First-principles data

* amorphous indium gallium zinc oxide with an atomic ratio of In:Ga:Zn = 1:3:6, Zn atom (bonded to 5 O at 2.01 to 2.19 Å), defect-free, quenched sample 5: r2SCAN meta-GGA (remark: such values missed their lab check; a learned potential made the glass) ⁶⁷Zn quadrupole coupling constant (C_Q) 12.8 MHz, EFG asymmetry parameter η 0.81
* monoclinic ZrO2 in P21/c, C on O's site next to C on O's site, charge +1, spin 1/2, on the O site with 3 Zr at a mean 2.09 Å and the O site with 3 Zr at a mean 2.09 Å, about C1 symmetry, nucleus: Zr with 5 O at 2.09 to 2.20 Å and 2 C at 2.24 to 2.33 Å, 2.33 Å from the atom with the most spin: PBEsol on HSE06 geometries atomic spin population (Voronoi partitioning) 0.172 electrons
* amorphous oxide of Ga and Zn in the atomic ratio 5:1, Zn atom (bonded to 5 O; to 4 O without the defect; 3.85 Å from the defect) at interstitial H (charge -1; as H on metal; nearest metals Ga at 1.6 Å, Zn at 2.2 Å, Zn at 2.8 Å, Ga at 2.9 Å and Ga at 3.0 Å): HSE06 on r²SCAN geometries (remark: such values missed their lab check; a learned potential made the glass; usually not the lowest form at this charge) ⁶⁷Zn quadrupole coupling constant (C_Q) -11.6 MHz
* Y2O3 in the amorphous state, one H2 molecule, at one cell's bottleneck, in a ring of 3 Y and 3 O atoms, centred 1.81 Å from the nearest atom of the undisturbed glass, closest contact H to Y 2.10 Å: r²SCAN on r²SCAN+rVV10 geometries (remark: not checked against measurements; a learned potential made the glass; for the intact gas, which may also react with the glass) permeation activation energy E_P (maximum along the most favorable pathway through the glass, measured from the free gas) 1.66 eV, migration barrier from the lowest-energy site to the highest saddle point on the most favorable path through the glass 1.47 eV
* trigonal NV2 in P-31m, no. 162, Re in solid solution, rich limits set by the pure elements or spontaneous vacancies, ignoring other compounds: optB86b-vdW on r²SCAN geometries (remark: not checked against measurements) equilibrium E_a for interstitial diffusion from the ground-state site, V-rich 5.80 eV, equilibrium E_a for interstitial diffusion from the ground-state site, N-rich 7.44 eV
* heavily Be-doped 4H-SiC (P6_3mc) with 2.78% substitution on the C sublattice (1.3×10²¹ cm⁻³), periodic array of neutral dopants, site beside 4 Si (quasi-cubic), at the undoped r2SCAN lattice, site symmetry 3m, no spin-orbit coupling: LAK on r²SCAN geometries (remark: not checked against measurements; another form is close in energy, and other methods may prefer it; the valence band edge is ill-defined) computed band center of the lowest spin-majority impurity band in the band gap, measured from the valence band maximum 0.16 eV, computed onset of the lowest majority-spin impurity band in the gap relative to E_VBM -0.20 eV, computed lowest majority-spin in-gap IB top above the VBM 0.73 eV, lowest in-gap impurity-band filling (majority spin) 100 %, beryllium share of the lowest majority-spin impurity-derived band in the band gap 24 %, Be neighbor projection of the lowest majority-spin in-gap impurity band 28 %
* the gas-phase reaction In(SiCl3)Cl2 → InCl2 + SiCl3: a collision-limit estimate on ωB97M-V//PBE0-D3(BJ) (remark: not checked against measurements) upper-bound log10 k(p→∞) at 200 °C, with k in s⁻¹ -8.4, upper-bound log10 k(p→∞) at 400 °C, with k in s⁻¹ -0.2
* amorphous In-Zn oxide (In:Zn = 5:1), Zn atom (bonded to 4 O; 3.48 Å from the defect) at an O vacancy holding one H (charge -1; as H on metal; the missing O was bonded to 3 In; nearest metals In at 1.9 Å, In at 2.0 Å, In at 3.4 Å, In at 3.5 Å and Zn at 3.5 Å): r2SCAN meta-GGA (remark: not checked against measurements; a learned potential made the glass; it may ionize in a larger cell; metals trap two of the electrons, and in HSE06 such forms are almost never as stable as charge +1; without the cell's charged background, about 0.2 eV higher per unit of positive charge; with the core hole its sign may differ) initial-state ΔBE(Zn 1s) vs. the Zn mean in the defect-free film -0.28 eV, initial-state chemical shift of the Zn 1s XPS binding energy from the same atom's defect-free value -0.31 eV